Calculated properties

* SrCaLa2Ag2Se6 in Pm, no. 6: r2SCAN0 calculated minimum direct energy gap 2.972 eV
* X2-Sc2SiO5 in C2/c, +1.5% biaxial strain in the (001) plane: evGW0@r2SCAN calculated minimum direct energy gap 7.484 eV